With r2SCAN meta-GGA, we obtain for cubic Rb3CrF6 (Fm-3m, no. 225) a largest spin moment on one atom of 2.546 μB.
With r2SCAN meta-GGA, we obtain for monoclinic CaFeO2Cl (C2/m, no. 12) (remark: not the ground state) a largest spin moment on one atom of 3.924 μB.